Calculated properties

At the PET-OMAD-S (machine-learned potential) level, rhombohedral AlGaIn2P4 (R3m, rhombohedral) (-1.6% biaxial strain in the (0001) plane) shows an energy relative to the unstrained cell of 5.567 meV/atom and a mean in-plane stress, positive in tension of -2.486 GPa.

According to BEEF-vdW, beta-molybdenum disilicide (P6_222, hexagonal) (+0.8% biaxial strain in the (10-10) plane) has an energy relative to the unstrained cell of 2.450 meV/atom and a mean in-plane stress, positive in tension of 3.804 GPa.

According to vdW-DF-cx, monoclinic CuAgO2 (P2_1/c, monoclinic) (+3.6% shear strain between [100] and [010]) has an energy relative to the unstrained cell of 1.733 meV/atom and a shear stress of 1.382 GPa.

According to DFT-HSE06, tetragonal Ga2S2Te (I4_1md, tetragonal) (+0.5% uniaxial strain along [100]) (remark: doubtful: the cell may not be fully relaxed) has an energy relative to the unstrained cell of -0.002 meV/atom and a uniaxial stress, positive in tension of 0.244 GPa.

According to DFT-r2SCAN, cubic ordered HgS0.25Te0.75 (P-43m, cubic) (-1.5% biaxial strain in the (001) plane) has an energy relative to the unstrained cell of 1.719 meV/atom and a mean in-plane stress, positive in tension of -0.573 GPa.

According to PET-MAD-S 1.6 (machine-learned potential), SrMg2Ir4Si4 (I-42m) (-2% uniaxial strain along [100]) has an energy relative to the unstrained cell of 4.478 meV/atom and a uniaxial stress, positive in tension of -3.932 GPa.

At the DFT-PBEsol level, GaInAl2N4 (C2/m) (+1.5% uniaxial strain along [001]) shows an energy relative to the unstrained cell of 2.160 meV/atom and a uniaxial stress, positive in tension of 4.688 GPa.

According to MACE-MPA-0 (machine-learned potential), orthorhombic ZnAgSc2 (Pmma, orthorhombic) (+1.5% biaxial strain in the (001) plane, other dimensions held) has an energy relative to the unstrained cell of 4.375 meV/atom and a mean in-plane stress, positive in tension of 2.304 GPa.

At the PET-MAD-S 1.6+D3(BJ) (machine-learned potential) level, monoclinic AlNbO4 (C2/m) (+1.5% uniaxial strain along [010], other dimensions held) shows an energy relative to the unstrained cell of 2.753 meV/atom and a uniaxial stress, positive in tension of 4.917 GPa.

According to GAM, orthorhombic ZnHg4Se4Te (Imm2, orthorhombic) (+1% biaxial strain in the (001) plane) has an energy relative to the unstrained cell of 0.601 meV/atom and a mean in-plane stress, positive in tension of 0.368 GPa.

At the PET-OMat-S (machine-learned potential) level, YbPt (Pm-3m) (+1.2% biaxial strain in the (111) plane) shows an energy relative to the unstrained cell of 3.173 meV/atom and a mean in-plane stress, positive in tension of 2.097 GPa.

At the DFT-r2SCAN level, tetragonal ordered Si0.5Ge0.5O2 (I-4, tetragonal) (+3.6% shear strain between [100] and [001]) shows an energy relative to the unstrained cell of 1.504 meV/atom and a shear stress of 0.839 GPa.

According to EAM (force field), Ti2Ta5 (I4/mmm) (-3.6% biaxial strain in the (100) plane) has an energy relative to the unstrained cell of 23.16 meV/atom and a mean in-plane stress, positive in tension of -5.530 GPa.

According to PET-MAD-S 1.6 (machine-learned potential), Ca3Au2Zn2Sb4 (P-3m1) (-1.2% biaxial strain in the (0001) plane) has an energy relative to the unstrained cell of 3.266 meV/atom and a mean in-plane stress, positive in tension of -1.702 GPa.

According to MACE-MPA-0 (machine-learned potential), triclinic Rb4SiO4 (rubidium orthosilicate) (P-1, triclinic) (-3% uniaxial strain along [100], other dimensions held) has an energy relative to the unstrained cell of 3.852 meV/atom and a uniaxial stress, positive in tension of -2.063 GPa.

At the DFT-PBEsol level, orthorhombic SnTi2PbO6 (Amm2, orthorhombic) (-1% uniaxial strain along [100]) shows an energy relative to the unstrained cell of 0.395 meV/atom and a uniaxial stress, positive in tension of -1.146 GPa.